Calculated properties

With PBEsol+D3(BJ), we obtain for Al2Sn4O11 (No. 2) a computed VBM–CBM gap of 1.49 eV.
Calculations on AgCdBi (C2/m) with HSE06 yield a computed VBM–CBM gap of 0.00 eV.
With PBEsol, we obtain for TiPSe (No. 71) (in the ZrPSe lattice) a computed VBM–CBM gap of 0.00 eV.
With HSEsol, we obtain for marcasite FeS2 (Pnnm) (+1.5% biaxial strain in the (001) plane) a computed VBM–CBM gap of 2.16 eV.
Calculations on LaAuGa6 (No. 123) with SOGGA11 yield a computed VBM–CBM gap of 0.00 eV.
With HSE06, we obtain for RuNi3Si8 (Pm-3m) (+0.8% biaxial strain in the (001) plane) a computed VBM–CBM gap of 0.00 eV.
With r2SCAN, we obtain for NbWMo4 (No. 2) a computed VBM–CBM gap of 0.00 eV.
Calculations on ordered Zr0.25Hf0.75C (No. 47) with HSEsol yield a computed VBM–CBM gap of 0.00 eV.
Calculations on V4Rh4ZnIn3 (No. 107) with optPBE-vdW yield a computed VBM–CBM gap of 0.00 eV.
With HSE06, we obtain for Pb2CaAsBr2Cl (P4/mmm) (on the lattice of Pb2CaSbBr2Cl) a computed VBM–CBM gap of 0.00 eV.
Calculations on SrZrF6 (No. 149) with HSE06 yield a computed VBM–CBM gap of 9.46 eV.
With M06-2X, we obtain for Ba3VSe5 (No. 140) a computed VBM–CBM gap of 2.92 eV.
With HSE06, we obtain for In3Al2P3As2 (R3m) (at 3 GPa) a computed VBM–CBM gap of 1.58 eV.
With DD-r2SCANH, we obtain for SrCa5P3At3 (No. 8) (P = 1.5 GPa) a computed VBM–CBM gap of 2.88 eV.
With HSE06, we obtain for Ba2SrMnReO8 (No. 160) (remark: doubtful) a computed VBM–CBM gap of 0.76 eV.
With HISS, we obtain for CdSiF6 (Fm-3m) (at 16 GPa) a computed VBM–CBM gap of 9.89 eV.
Calculations on wurtzite AlN (-1% strain applied along the [0001] axis) with DD-r2SCANH yield a computed VBM–CBM gap of 6.67 eV. Experimentally, unstrained AlN (2H, P63mc) has a band gap of 6.2 eV (direct).
With WC, we obtain for NbIrAgPt (No. 47) a computed VBM–CBM gap of 0.00 eV.
With rSCAN, we obtain for VCoGe (No. 194) (biaxially strained by -0.8% in the (0001) plane) a computed VBM–CBM gap of 0.00 eV.
With PBEsol, we obtain for Pb4GeS4Se (No. 160) (in the Pb4SnS4Se lattice) a computed VBM–CBM gap of 0.30 eV.
Calculations on CsVTe3 (No. 20) (in the CsVSe3 lattice) with PBEsol+DMFT yield a computed VBM–CBM gap of 0.00 eV.
With PBEsol+U, we obtain for Ca2FeO3 (No. 164) a computed VBM–CBM gap of 2.31 eV.
With r2SCAN, we obtain for Cd2Mn3SSe4 (No. 160) (remark: not the ground state) a computed VBM–CBM gap of 0.65 eV.
With HSE06, we obtain for YMnRuSi2 (No. 119) a computed VBM–CBM gap of 0.00 eV.